DFT results

formula	symmetry	system	theory	result
tetragonal Li2Ti2CoIrSi2	I-42d, tetragonal	temperature: 900, bands: hse06, carriers: holes, doping: 19	AMSET without the carriers' screening of phonons (r²SCAN's bands fitted to HSE06's, with spin-orbit coupling)	Seebeck coefficient calculated with AMSET at 900 K and a hole concentration of 10¹⁹ cm⁻³ 645 μV K⁻¹; maximum p-type power factor at 900 K from AMSET 42.3 μW/(cm K²); p-type PF_max (AMSET, best axis, 900 K) 50.2 μW/(cm K²); AMSET peak σS² along the most favorable axis divided by σS² along the least favorable axis at equal p-type doping and 900 K 1.9; p-type zT_max at 900 K for an assumed κ_lat 1.96
tetragonal ordered Ag2Mg0.5Cd0.5GeTe4	P-4, tetragonal	temperature: 900, bands: hse06, carriers: holes, doping: 19	AMSET without the carriers' screening of phonons (r²SCAN's bands fitted to HSE06's, with spin-orbit coupling)	Seebeck coefficient calculated with AMSET at 900 K and a hole concentration of 10¹⁹ cm⁻³ 414 μV K⁻¹; maximum p-type power factor at 900 K from AMSET 18.0 μW/(cm K²); p-type PF_max (AMSET, best axis, 900 K) 19.7 μW/(cm K²); AMSET peak σS² along the most favorable axis divided by σS² along the least favorable axis at equal p-type doping and 900 K 1.4; p-type zT_max at 900 K for an assumed κ_lat 1.05
monoclinic ordered ZnSnAs0.5P1.5	C2, monoclinic	-	AMSET without the carriers' screening of phonons (r²SCAN's bands fitted to HSE06's, with spin-orbit coupling)	Seebeck coefficient calculated with AMSET at 900 K and a hole concentration of 10¹⁹ cm⁻³ 462 μV K⁻¹; hole POP scattering rate at 900 K (undoped crystal) 54.6 per ps; polar optical phonon (POP) fraction of intrinsic hole scattering at 900 K 86 %; AMSET electrical conductivity at 900 K for a hole concentration of 10¹⁹ cm⁻³ 72 S/cm
orthorhombic In4S3	Pnma, orthorhombic	temperature: 900, bands: hse06, carriers: holes, doping: 19	AMSET without the carriers' screening of phonons (r²SCAN's bands fitted to HSE06's, with spin-orbit coupling)	Seebeck coefficient calculated with AMSET at 900 K and a hole concentration of 10¹⁹ cm⁻³ 520 μV K⁻¹; maximum p-type power factor at 900 K from AMSET 1.6 μW/(cm K²); p-type PF_max (AMSET, best axis, 900 K) 2.0 μW/(cm K²); AMSET peak σS² along the most favorable axis divided by σS² along the least favorable axis at equal p-type doping and 900 K 1.6; p-type zT_max at 900 K for an assumed κ_lat 0.14
orthorhombic BiGeTe3	Cmc2_1, orthorhombic	temperature: 900, bands: hse06, carriers: holes, doping: 19	AMSET without the carriers' screening of phonons (r²SCAN's bands fitted to HSE06's, with spin-orbit coupling)	Seebeck coefficient calculated with AMSET at 900 K and a hole concentration of 10¹⁹ cm⁻³ 96 μV K⁻¹; maximum p-type power factor at 900 K from AMSET 8.6 μW/(cm K²); p-type PF_max (AMSET, best axis, 900 K) 11.8 μW/(cm K²); AMSET peak σS² along the most favorable axis divided by σS² along the least favorable axis at equal p-type doping and 900 K 3.2; p-type zT_max at 900 K for an assumed κ_lat 0.51
cubic ThCoSb	F-43m, cubic	temperature: 900, bands: hse06, carriers: holes, doping: 19	AMSET without the carriers' screening of phonons (r²SCAN's bands fitted to HSE06's, with spin-orbit coupling)	Seebeck coefficient calculated with AMSET at 900 K and a hole concentration of 10¹⁹ cm⁻³ 589 μV K⁻¹; maximum p-type power factor at 900 K from AMSET 63.6 μW/(cm K²); p-type PF_max (AMSET, best axis, 900 K) 63.6 μW/(cm K²); AMSET peak σS² along the most favorable axis divided by σS² along the least favorable axis at equal p-type doping and 900 K 1.0; p-type zT_max at 900 K for an assumed κ_lat 2.38
La3Au3Bi4	I-43d	temperature: 900, bands: hse06, carriers: holes, doping: 19	AMSET without the carriers' screening of phonons (r²SCAN's bands fitted to HSE06's, with spin-orbit coupling)	Seebeck coefficient calculated with AMSET at 900 K and a hole concentration of 10¹⁹ cm⁻³ -163 μV K⁻¹; maximum p-type power factor at 900 K from AMSET 68.0 μW/(cm K²); p-type PF_max (AMSET, best axis, 900 K) 68.0 μW/(cm K²); AMSET peak σS² along the most favorable axis divided by σS² along the least favorable axis at equal p-type doping and 900 K 1.0; p-type zT_max at 900 K for an assumed κ_lat 2.10
tetragonal ordered Hg0.5Zn0.5Te	I-42d, tetragonal	temperature: 900, bands: hse06, carriers: holes, doping: 19	AMSET without the carriers' screening of phonons (r²SCAN's bands fitted to HSE06's, with spin-orbit coupling)	Seebeck coefficient calculated with AMSET at 900 K and a hole concentration of 10¹⁹ cm⁻³ 408 μV K⁻¹; maximum p-type power factor at 900 K from AMSET 15.1 μW/(cm K²); p-type PF_max (AMSET, best axis, 900 K) 15.3 μW/(cm K²); AMSET peak σS² along the most favorable axis divided by σS² along the least favorable axis at equal p-type doping and 900 K 1.0; p-type zT_max at 900 K for an assumed κ_lat 0.80
cubic Be3As2	Ia-3, cubic	temperature: 900, bands: hse06, carriers: holes, doping: 19	AMSET without the carriers' screening of phonons (r²SCAN's bands fitted to HSE06's, with spin-orbit coupling)	Seebeck coefficient calculated with AMSET at 900 K and a hole concentration of 10¹⁹ cm⁻³ 386 μV K⁻¹; maximum p-type power factor at 900 K from AMSET 31.5 μW/(cm K²); p-type PF_max (AMSET, best axis, 900 K) 31.5 μW/(cm K²); AMSET peak σS² along the most favorable axis divided by σS² along the least favorable axis at equal p-type doping and 900 K 1.0; p-type zT_max at 900 K for an assumed κ_lat 1.14
half-Heusler ZrRuTe	-	temperature: 900, bands: hse06, carriers: holes, doping: 19	AMSET without the carriers' screening of phonons (r²SCAN's bands fitted to HSE06's, with spin-orbit coupling)	Seebeck coefficient calculated with AMSET at 900 K and a hole concentration of 10¹⁹ cm⁻³ 599 μV K⁻¹; maximum p-type power factor at 900 K from AMSET 88.3 μW/(cm K²); p-type PF_max (AMSET, best axis, 900 K) 88.3 μW/(cm K²); AMSET peak σS² along the most favorable axis divided by σS² along the least favorable axis at equal p-type doping and 900 K 1.0; p-type zT_max at 900 K for an assumed κ_lat 2.65
rhombohedral Ca7Sn2Bi2	R-3m, rhombohedral	temperature: 900, bands: hse06, carriers: holes, doping: 19	AMSET without the carriers' screening of phonons (r²SCAN's bands fitted to HSE06's, with spin-orbit coupling)	Seebeck coefficient calculated with AMSET at 900 K and a hole concentration of 10¹⁹ cm⁻³ 461 μV K⁻¹; maximum p-type power factor at 900 K from AMSET 3.6 μW/(cm K²); p-type PF_max (AMSET, best axis, 900 K) 4.9 μW/(cm K²); AMSET peak σS² along the most favorable axis divided by σS² along the least favorable axis at equal p-type doping and 900 K 4.2; p-type zT_max at 900 K for an assumed κ_lat 0.30
orthorhombic Na5SrNbP4	Cmc2_1, orthorhombic	temperature: 900, bands: hse06, carriers: holes, doping: 19	AMSET without the carriers' screening of phonons (r²SCAN's bands fitted to HSE06's, with spin-orbit coupling)	Seebeck coefficient calculated with AMSET at 900 K and a hole concentration of 10¹⁹ cm⁻³ 613 μV K⁻¹; maximum p-type power factor at 900 K from AMSET 1.9 μW/(cm K²); p-type PF_max (AMSET, best axis, 900 K) 3.6 μW/(cm K²); AMSET peak σS² along the most favorable axis divided by σS² along the least favorable axis at equal p-type doping and 900 K 6.5; p-type zT_max at 900 K for an assumed κ_lat 0.16